CaSr2Se3 in No. 63 by MACE-MPA-0 (machine-learned potential) => E_f -1.94 eV/atom
HfAgZn in I4mm by mBEEF => D(E) averaged from about 0.2 eV below to about 0.2 eV above E_F 0.752 states/eV per atom, mean magnitude of the group velocity on the Fermi surface 4.740 10⁵ m/s
Pd2Pt3, (110) thin film, slab thickness ca. 8 Å, Miller indices {100} in the underlying cubic lattice, Au substitution at the outermost Pd positions by HSE06 => theoretical band-gap energy 0.00 eV
scheelite-type sodium rhenate(VII), (001)-oriented surface, d_slab = 8.7 Å by SCAN => ionization energy 8.45 eV
Sr2Sb2Te in No. 139 by SevenNet-0 (machine-learned potential) => elastic constant C44 1.75 GPa, Poisson's ratio ν_H in the Hill approximation 0.380
IrRh3Ge4 in No. 6 by HSE12s => D(E) averaged from about 0.4 eV below to about 0.4 eV above E_F 0.360 states/eV per atom
aluminum(III) oxide in No. 14, (010)-oriented surface, d_slab = 18.0 Å by rSCAN => theoretical band-gap energy 3.83 eV [observed: bulk Al2O3 (α, corundum, R-3c): band gap = 8.75 eV]
Cd4AsSe2I in No. 121 by optPBE-vdW (remark: doubtful: it includes the strain energy of another functional's geometry) => E_f -0.49 eV/atom
FeSc6Te2 in No. 189, Mn_{Fe} defect, 16.7% Mn substitution by HSE06 => net spin magnetic moment per cell 15.62 μ_B, largest on-site spin moment 3.555 μ_B
MoTiW2Si4 in No. 25, As_{Si} defect (next to 4 Mo, 6 Si and 2 W), 1 out of 16 by rMS-RPBEl => D(E) averaged from about 0.4 eV below to about 0.4 eV above E_F 0.492 states/eV per atom
Ni7Pt4Ir in No. 164, Pd_{Ni} defect (site 1 of 4), 14.3% Pd substitution by PBEsol => D(E) averaged from about 0.4 eV below to about 0.4 eV above E_F 1.486 states/eV per atom, spin polarization near E_F -35.19 %, net spin magnetic moment per cell 4.625 μ_B, largest on-site spin moment 0.802 μ_B
ZnCa4Sr3 in No. 123, (110)-oriented surface, d_slab = 8.2 Å by PBEsol => work function 2.69 eV